DFT results

DFT (r2SCAN) predicts that LiMn3Se4 (space group #121) has a calculated energy gap of 0.0 eV.